First-principles data

r2SCAN gives V_{In}^× (14-fold site) in Mg2Pd4In3 (P-3m1) (36-atom host supercell) a mean outward displacement of first-shell atoms from the defect site of -0.128 angstrom and a largest displacement of a host atom of 0.534 angstrom.

r2SCAN gives SrRuP (P4/nmm) a heat of formation of -0.96 eV/atom.

HSE06 predicts that V_{Zr}^× (12-fold site) in Hf3ZrO (P1) (30-atom host supercell) has an electronic DOS in a window of about ±0.4 eV centered on the Fermi energy of 0.408 states/eV per atom.

r2SCAN+SOC gives Ti substituting for Hf in HfZrV4 (F-43m) (1 in 4) an electronic DOS in a window of about ±0.4 eV centered on the Fermi energy of 1.930 states/eV per atom.